With rev-vdW-DF2, we obtain for CH2CH2I adsorbed on Rh(111) precovered with 9.9 CO per nm² (1.01 nm² cell) a q_Bader(ads) of 0.42 e, an adsorbate-induced work function change of -0.95 eV and a highest harmonic wavenumber of the adsorbate of 3182 1/cm.
Calculations on TaCl5 on the clean bixbyite In2O3(111) surface (molecular adsorption, coverage 0.56 nm⁻²) with r2SCAN+rVV10 (remark: partly dissociated, with a bond stretched by over 18%; at best metastable, as a reacted form is lower in r2SCAN+rVV10) yield a total Bader charge summed over the adsorbate atoms, net of nuclear charge of -0.21 e and a VL shift upon adsorption of 0.68 eV.
Calculations on Hf(N(CH3)2)4(NH3) adsorbed on Hf/N-terminated HfN(100) with rev-vdW-DF2 yield a q_Bader(ads) of -0.65 e, a work function change upon adsorption at one adsorbate per 1.54 nm² of -0.34 eV and a highest harmonic wavenumber of the adsorbate of 3430 1/cm.
With rev-vdW-DF2, we obtain for the OCHC(C)CHO adsorbate on Ir(100) a q_Bader(ads) of -0.82 e, a work function change upon adsorption at one adsorbate per 1.19 nm² of -0.92 eV and a highest harmonic wavenumber of the adsorbate of 3017 1/cm.
With rev-vdW-DF2, we obtain for Co(iPr-amd)2 adsorbed on Si-terminated CoSi2(111) precovered with 0.7 iPr-amd per nm² (1.49 nm² cell, iPr-amd: N,N'-diisopropylacetamidinate) a q_Bader(ads) of -0.92 e, an adsorbate-induced work function change of -0.68 eV and a highest harmonic wavenumber of the adsorbate of 3079 1/cm.
Calculations on Cl2 on fluorinated rutile TiO2(110) (5.2 terminal F and 5.2 bridging F per nm²) (molecular adsorption, coverage 0.87 nm⁻²) with r2SCAN+rVV10 (remark: the surface is metastable, as it has a lower form) yield a total Bader charge summed over the adsorbate atoms, net of nuclear charge of 0.03 e and a VL shift upon adsorption of -0.05 eV.
Calculations on CH3N adsorbed on Pt(111) with rev-vdW-DF2 yield a q_Bader(ads) of -0.32 e, a work function change upon adsorption at one adsorbate per 1.29 nm² of -0.54 eV and a highest harmonic wavenumber of the adsorbate of 3008 1/cm.
Calculations on EtOH adsorbed on bare zinc-blende ZnS(110) (molecular adsorption, coverage 0.82 nm⁻²) with r2SCAN+rVV10 yield a total Bader charge summed over the adsorbate atoms, net of nuclear charge of 0.03 e and a VL shift upon adsorption of -0.60 eV.
With rev-vdW-DF2, we obtain for NH2NH(ads) on (CH3)3CN-precovered Mo(321) with a (CH3)3CN areal density of 3.0 × 10^14 cm⁻² (supercell area of 1.67 nm²) (remark: the layer rearranges into a lower form than its reference; the search may have missed a lower arrangement of the layer) a q_Bader(ads) of -0.52 e, an adsorbate-induced work function change of -0.19 eV and a highest harmonic wavenumber of the adsorbate of 3332 1/cm.
With rev-vdW-DF2, we obtain for Ru(acac)3 on Ru(0001) with 23.9 preadsorbed B atoms per nm² (1.59 nm² cell, acac: acetylacetonate) (remark: the search may have missed a lower arrangement of the layer) a q_Bader(ads) of -0.61 e, an adsorbate-induced work function change of -1.35 eV and a highest harmonic wavenumber of the adsorbate of 3120 1/cm.
With rev-vdW-DF2, we obtain for Al(C2H5)(acac) adsorbed on Al/Cu-terminated θ-CuAl2(101) (acac: acetylacetonate) a q_Bader(ads) of -0.99 e, a work function change upon adsorption at one adsorbate per 1.88 nm² of -0.38 eV and a highest harmonic wavenumber of the adsorbate of 3062 1/cm.
Calculations on cyclo[C(CH3)CH(Si)CHCHCH] adsorbed on Sc/Si-terminated ScSi(010) (axes c < a < b) with rev-vdW-DF2 (remark: some starts fell apart, so it may be short-lived) yield a q_Bader(ads) of -0.96 e, a work function change upon adsorption at one adsorbate per 1.16 nm² of 0.05 eV and a highest harmonic wavenumber of the adsorbate of 3106 1/cm.
Calculations on atomic Ni adsorbed on Si-terminated NiSi2(111) precovered with 15.6 Ni per nm² (1.15 nm² cell) with rev-vdW-DF2 yield a q_Bader(ads) of 0.01 e, an adsorbate-induced work function change of -0.11 eV and a highest harmonic wavenumber of the adsorbate of 209 1/cm.
With rev-vdW-DF2, we obtain for the RhCl3 adsorbate on the RhAl(110) slab with mixed Al–Rh termination and a pre-existing Cl adlayer of 5.9 atoms/nm² (supercell area of 1.01 nm²) (remark: an adsorbed state may be short-lived) a q_Bader(ads) of -1.38 e, an adsorbate-induced work function change of 0.65 eV and a highest harmonic wavenumber of the adsorbate of 343 1/cm.
With rev-vdW-DF2, we obtain for Br adatom on Si-terminated Mo3Si(110) at an Si precoverage of 17.7 nm⁻² (supercell area of 1.35 nm²) (remark: the search may have missed a lower arrangement of the layer) a q_Bader(ads) of -0.63 e, an adsorbate-induced work function change of 0.31 eV and a highest harmonic wavenumber of the adsorbate of 185 1/cm.
With rev-vdW-DF2, we obtain for RuCl2(CO)3 on Al-terminated RuAl(100) with 3.7 preadsorbed C2H5 per nm² (supercell area of 1.07 nm²) (remark: the layer rearranges into a higher form than its reference, and a lower one may exist) a q_Bader(ads) of -1.72 e, an adsorbate-induced work function change of 0.52 eV and a highest harmonic wavenumber of the adsorbate of 2037 1/cm.
Calculations on CH3 adsorbed on Co/Si-terminated CoSi(100) precovered with 8.5 Cl per nm² (1.17 nm² cell) with rev-vdW-DF2 (remark: the surface itself rearranges) yield a q_Bader(ads) of -0.57 e, an adsorbate-induced work function change of 0.02 eV and a highest harmonic wavenumber of the adsorbate of 3074 1/cm.
Calculations on WF6 adsorption on fluorinated bixbyite Y2O3(111), F coverage 9.3 nm⁻² (molecular adsorption, coverage 0.52 nm⁻²) with r2SCAN+rVV10 (remark: one of several forms of this termination) yield a total Bader charge summed over the adsorbate atoms, net of nuclear charge of -0.48 e and a VL shift upon adsorption of 0.72 eV.
Calculations on MeOH adsorbed on Ge(111), with one H on each top Ge atom (molecular adsorption, coverage 0.80 nm⁻²) with r2SCAN+rVV10 yield a total Bader charge summed over the adsorbate atoms, net of nuclear charge of -0.02 e and a VL shift upon adsorption of -0.06 eV.
With rev-vdW-DF2, we obtain for AlH(CH3) adsorbed on the mixed aluminum/iridium-terminated (110) face of IrAl already covered with 2.9 PF3 species per square nanometer (supercell area of 1.02 nm²) (remark: a bond is so stretched that an adsorbate may be little more than its pieces) a q_Bader(ads) of 1.14 e, an adsorbate-induced work function change of -0.33 eV and a highest harmonic wavenumber of the adsorbate of 3027 1/cm.
With rev-vdW-DF2, we obtain for Ni(CH2CHCH)Cp adsorbed on Ni/Si-terminated NiSi(010) (axes b < a < c) (remark: an adsorbate's ring lies on the surface, and has nearly left its metal) a q_Bader(ads) of -2.25 e, a work function change upon adsorption at one adsorbate per 1.16 nm² of -0.90 eV and a highest harmonic wavenumber of the adsorbate of 3073 1/cm.